Computed values

With DFT (r2SCAN), we obtain for PdRh$_{4}$La$_{2}$Sb$_{3}$ in P-4m2, tetragonal an electric field gradient (EFG) V$_{zz}$ at lanthanum nuclei of 5.11 ×10²¹ V/m², an electric field gradient asymmetry η at the lanthanum nucleus of 0.23, a size of the La NMR quadrupolar coupling C$_{Q}$ of 25.4 MHz, a highest ν$_{NQR}$(La) of 5.42 MHz, an electric field gradient (EFG) V$_{zz}$ at palladium nuclei of 1.11 ×10²¹ V/m² and an electric field gradient asymmetry η at the palladium nucleus of 0.00.
Calculations on Eu$_{3}$Mn$_{2}$CmO$_{8}$ in Amm2, orthorhombic with r2SCAN+U yield a calculated band gap of 0.0 eV.
With r2SCAN+rVV10, we obtain for C$_{16}$H$_{19}$ClO$_{2}$S in P-1, triclinic a formation enthalpy of -0.2 eV/atom.
With DFT (r2SCAN), we obtain for Al$_{4}$PdSi in I4$_{1}$/amd, tetragonal an absorption cross section per unit volume of a small sphere in water from 400 to 700 nm of 7.8 μm²/μm³ and an absorption cross section per unit volume of a small sphere in water from 700 to 1350 nm of 3.6 μm²/μm³.